Simulation summary

formula, space group, case, method, computed energy gap [eV], experimental value
Ba3CaSe4, Cmmm, -, r2SCAN, 2.31, -
ordered Hf0.5Zr0.5H2S2, C2/m, -, GLLB-SC, 2.35, -
NbRh, P4/mmm, "(101) facet, 9.1 Å slab", PBEsol+DMFT, 0.00, "bulk NbRh (L1_0, P4/mmm): band gap 0 eV (a metal, no gap)"
Mn4Co3Ni, P4/mmm, "(110) facet, 6.0 Å slab", HSE06, 0.00, -
ordered Ba1.5Sr0.5PdAg3Ga4, Fmm2, -, HSE06, 0.00, -
Ca2LaIr, Pnma, "(100) surface, 7.5 Å film", HSE06, 0.00, -
ScMnPb, P-62m, -, r2SCAN, 0.00, -
Mg2Ge2PAs3, C2, -, r2SCAN, 1.44, -
Ga4NAs2Sb, Fmm2, -, HSE06, 1.00, -
PbFCl-type BaFI, -, "(100) facet, 6.9 Å slab", PBEsol+D3, 3.77, -
ZrGaSe, P4/nmm, -, HSE06, 0.00, -
ordered Mg0.5Zn0.5S0.5Se0.5, R3m, -, PBEsol, 1.87, -
SrMgAg, P4/nmm, "(100) facet, 6.8 Å slab", HSE06, 0.00, -
Pt3Cu, R-3m, "(11-20) facet, 6.8 Å slab", AM05, 0.00, -
ordered Ba0.5Sr1.5Zn, C2/m, "(110) facet, 12.8 Å slab", HSE06, 0.00, -
BaMgAu2Zn, -, "(100)-oriented film, thickness ~9 Å, Pd replacing the outermost Au atoms", HISS, 0.00, -
Pt3Sn2SeS9, Cm, -, optB88-vdW, 0.99, -
Sc2Pd2Sn, P4/mbm, "(100) facet, 15.0 Å slab", HSE06, 0.00, -
ScI3 (scandium iodide), R-3, "2D slab, 2-layer", vdW-DF2, 2.08, -
CaSnHgO2Cl2, Cm, -, HSE06, 3.25, -
Rb2KNb3O9, P3m1, -, SOGGA11-X, 5.80, -
Ti3MoCo2, -, "(101)-oriented film, ~9 Å slab cut parallel to {310} of the cubic parent structure, with Rh occupying the outermost Co sites", HSE06, 0.00, -
Fe3Ir8, C2/m, -, PBEsol+DMFT, 0.00, -
Cs3Ag2I, C2/c, -, r2SCAN, 1.89, -